Relaxed structures from a DFT study of the reaction Cl* + H* → HCl(g) (recombinative desorption) at the two atoms of one dimer (Si-Cl and Si-H) on otherwise H-covered Ge(001)-2×1, with its top layer of Si

They can include metastable forms and reference structures, such as a clean host or a free molecule. Learned potentials proposed many of the starting structures, and made any amorphous part.

A slab (ClGe96H47Si16), relaxed in r2SCAN+rVV10 with the first 64 atoms held:
160
Lattice="16.001 0 0 0 16.001 0 0 0 25" pbc="T T F"
H 2 0.829 6
H 6 0.829 6
H 10.001 0.829 6
H 14.001 0.829 6
H 2 3.171 6
H 6 3.171 6
H 10.001 3.171 6
H 14.001 3.171 6
H 2 4.829 6
H 6 4.829 6
H 10.001 4.829 6
H 14.001 4.829 6
H 2 7.171 6
H 6 7.171 6
H 10.001 7.171 6
H 14.001 7.171 6
H 2 8.83 6
H 6 8.83 6
H 10.001 8.83 6
H 14.001 8.83 6
H 2 11.172 6
H 6 11.172 6
H 10.001 11.172 6
H 14.001 11.172 6
H 2 12.83 6
H 6 12.83 6
H 10.001 12.83 6
H 14.001 12.83 6
H 2 15.172 6
H 6 15.172 6
H 10.001 15.172 6
H 14.001 15.172 6
Ge 2 2 7
Ge 6 2 7
Ge 10.001 2 7
Ge 14.001 2 7
Ge 2 6 7
Ge 6 6 7
Ge 10.001 6 7
Ge 14.001 6 7
Ge 2 10.001 7
Ge 6 10.001 7
Ge 10.001 10.001 7
Ge 14.001 10.001 7
Ge 2 14.001 7
Ge 6 14.001 7
Ge 10.001 14.001 7
Ge 14.001 14.001 7
Ge 0 2 8.414
Ge 4 2 8.414
Ge 8.001 2 8.414
Ge 12.001 2 8.414
Ge 0 6 8.414
Ge 4 6 8.414
Ge 8.001 6 8.414
Ge 12.001 6 8.414
Ge 0 10.001 8.414
Ge 4 10.001 8.414
Ge 8.001 10.001 8.414
Ge 12.001 10.001 8.414
Ge 0 14.001 8.414
Ge 4 14.001 8.414
Ge 8.001 14.001 8.414
Ge 12.001 14.001 8.414
Ge 4.037 0 9.823
Ge 7.963 0 9.823
Ge 12.037 0 9.823
Ge 15.964 0 9.823
Ge 4.035 4 9.821
Ge 7.963 4.001 9.822
Ge 12.037 4 9.823
Ge 15.964 4 9.822
Ge 4.036 8 9.822
Ge 7.963 8.001 9.822
Ge 12.04 8 9.822
Ge 15.965 8.001 9.822
Ge 4.035 12.001 9.821
Ge 7.963 12.001 9.822
Ge 12.037 12 9.823
Ge 15.964 12.001 9.822
Ge 2 0 11.137
Ge 10 0 11.137
Ge 2 4 11.137
Ge 10 4.001 11.137
Ge 2 8 11.137
Ge 10.002 8.001 11.132
Ge 2 12.001 11.137
Ge 10 12 11.137
Ge 6.001 0 11.333
Ge 14.001 0 11.333
Ge 5.998 3.998 11.33
Ge 14.001 4 11.332
Ge 5.999 8 11.331
Ge 14.002 8 11.333
Ge 5.998 12.003 11.33
Ge 14.001 12.001 11.332
Ge 2 2 12.495
Ge 10 2.001 12.496
Ge 2.001 6 12.495
Ge 10.004 6.004 12.495
Ge 2.001 10.001 12.495
Ge 10.004 9.997 12.495
Ge 2 14.001 12.495
Ge 10 14.001 12.496
Ge 6 2 12.798
Ge 14.001 2 12.798
Ge 5.995 5.999 12.793
Ge 14.004 5.999 12.798
Ge 5.994 10.002 12.793
Ge 14.005 10.002 12.798
Ge 6 14.001 12.798
Ge 14.001 14.001 12.798
Ge 0.135 2 14.079
Ge 3.865 2 14.079
Ge 8.134 2.002 14.08
Ge 11.866 2.001 14.08
Ge 0.137 6 14.079
Ge 3.865 6 14.08
Ge 8.128 5.992 14.071
Ge 11.871 5.998 14.08
Ge 0.137 10 14.079
Ge 3.865 10.001 14.08
Ge 8.128 10.009 14.071
Ge 11.871 10.003 14.08
Ge 0.135 14.001 14.079
Ge 3.865 14.001 14.079
Ge 8.135 14 14.08
Ge 11.866 14.001 14.079
Si 8.797 8 15.244
Si 0.795 0 15.273
Si 3.205 0 15.273
Si 8.795 0 15.274
Si 11.204 0 15.274
Si 0.796 4 15.273
Si 3.206 4 15.274
Si 8.796 4.001 15.277
Si 11.205 4.001 15.276
Si 0.799 8 15.274
Si 3.208 8 15.276
Si 11.213 8.001 15.268
Si 0.796 12.001 15.274
Si 3.206 12.001 15.274
Si 8.796 12 15.277
Si 11.205 12.001 15.276
H 0.296 -0.001 16.681
H 3.703 0.001 16.681
H 8.297 -0.001 16.682
H 11.703 0.001 16.681
H 0.296 4 16.68
H 3.705 4 16.682
H 8.293 4.006 16.682
H 11.704 4.002 16.683
H 0.299 8 16.681
H 3.707 8.001 16.683
H 11.67 8.001 16.69
H 0.297 12 16.681
H 3.705 12.002 16.681
H 8.292 11.996 16.681
H 11.704 12 16.683
Cl 8.098 7.999 17.208
